Simulation summary

Formula & Symmetry & Functional & Theoretical smallest direct gap [eV] & Theoretical band-gap energy (incl. SOC) [eV] & Theoretical minimum vertical band gap in the presence of SOC [eV] \\
\hline
HgSr$_{2}$O$_{2}$I$_{2}$ & C2/m & hybrid DFT (HSE06) & 4.32 & 3.71 & 4.05 \\